First-principles data

Formula  Space group  System  Method  γ$_{surf}$ [J m⁻²]
(100) ScSr$_{2}$O$_{3}$Cl surface  P4/nmm  6.1 Å thick film  r2SCAN meta-GGA  0.93
NiAs-type NbS  P63/mmc  (11-20) surface, 8.1 Å film  r2SCAN meta-GGA  1.18
(101) Hf$_{5}$Te$_{4}$ surface  I4/m  10.5 Å thick film  MACE-MPA-0 (machine-learned potential)  1.06
Zr2Ge  I4/mcm  (101) surface, 6.2 Å film  r2SCAN meta-GGA  1.95
(110) PbSr$_{4}$S$_{5}$ surface  I4/m  20.0 Å thick film  HSE06 hybrid DFT  0.64
CuIn3  P21/m  (010) surface, 7.9 Å film  DFT (PBEsol)  0.75
(110) Ta$_{2}$TiC$_{2}$ surface  C2/c  17.7 Å thick film  DFT (PBEsol)  3.66
LiCdPSe4  I-4  (100) surface, 6.2 Å film  HSE06 hybrid DFT  0.19